First-principles data

We ran rev-vdW-DF2 on RhCp(CO)2 adsorbed on Rh(100) (remark: an adsorbate's ring lies on the surface, and has nearly left its metal) and found that its ΔE_ZPE upon adsorption is -0.14 eV, its Bader charge on the adsorbate (net) is -0.60 e, its work-function difference between the surface with and without the adsorbate, one adsorbate per 1.82 nm² is -0.23 eV and its ω_max of the adsorbate (harmonic) is 3094 1/cm. When octafluorocyclobutane adsorbed on bare Cu(100) (adsorbed without dissociation, 0.99/nm²) is calculated with r2SCAN+rVV10, the shortest nonbonded F···Cu distance between adsorbate F and surface Cu is 2.99 Å. When Ti diffusing interstitially in zirconium diboride (ZrB2) (No. 191) is calculated with optB86b-vdW on r2SCAN geometries (remark: not checked against measurements; may not be converged with the cell's size; a lower path may be missing), the transition-state solution energy of Ti, highest saddle, vs. elemental bulk Ti is 11.58 eV. We ran PBEsol on r2SCAN geometries on vacancy-mediated migration of Zn in diniobium nitride (Nb2N) (No. 162) (occupying the Nb lattice site, associated with a missing Nb atom) (remark: not checked against measurements; activation energies built on it missed their lab check) and found that its activation energy for migration within the (001) plane is 3.10 eV, its E_m (3D), upper bound is 3.35 eV and its E_saddle,max (solute hops) − E_min (solute–vacancy pair) is 0.50 eV. When the P_Si–V_Si pair in alpha-quartz silicon dioxide (spin state with total moment 0 μB for defect charge -1 and 1 μB for defect charge -2) is calculated with DD-r2SCAN (remark: a lower electronic state was found; one charge is never the lowest (negative U); other motions may carry the capture; one vibration describes it poorly; such barriers missed their lab check, and real ones can be far lower), the non-radiative hole-capture barrier by Marcus theory, starting from charge state -2 is 0.20 eV. We ran PBEsol (partly with r2SCAN force constants) + T-matrix and Boltzmann transport on a Ru_In center in c-indium(III) oxide (site In (S6), q = +2, 3 unpaired electrons, free-carrier scattering off, N_def = 1×10²⁰/cm³) (remark: the same calculation in r2SCAN missed its lab check on dopants that give free carriers; leaves out scattering by the defect's spin or reorientation; the change in the bonds probably reaches beyond the atoms calculated) and found that its mean phonon-defect scattering rate at 0.5 THz (mass perturbation only) is 0.00024 ns⁻¹, its mean phonon-defect scattering rate at 1 THz (mass perturbation only) is 0.0040 ns⁻¹, its mean phonon-defect scattering rate at 1.5 THz (mass perturbation only) is 0.022 ns⁻¹, its mean phonon-defect scattering rate at 2 THz (mass perturbation only) is 0.086 ns⁻¹, its mean phonon-defect scattering rate at 3 THz (mass perturbation only) is 1.5 ns⁻¹ and its mean phonon-defect scattering rate at 4 THz (mass perturbation only) is 1.6 ns⁻¹. We ran r2SCAN+rVV10 on rev-vdW-DF2 geometries on an ordered monolayer of the thiol C8H18S (R-SH → RS* + ½ H2, R = octyl) on bare tetragonal W2N(001), of the β-Mo2N type (surface density 3.64 molecules per nm², 2 in each cell) (remark: this kind of calculation missed its lab check; such changes were mostly too negative) and found that its change in work function after coating (Δφ) is -0.78 eV. When molybdenum on the silicon sublattice at the Si-core 90° Shockley partial dislocation in silicon carbide (SiC) (No. 216) (Burgers vector 1/6⟨112⟩, line along ⟨110⟩, glide plane (111), core structure: glide set, with the double-period reconstruction, one defect per 12.3 Å of line) is calculated with HSE06 on r2SCAN geometries (remark: the same calculation in r2SCAN missed its lab check in Si), the defect–dislocation binding energy at E_F = E_V + 0.64 eV, positive for attraction is 0.96 eV and the defect–dislocation binding energy at E_F = E_V + 2.23 eV, positive for attraction is 1.07 eV.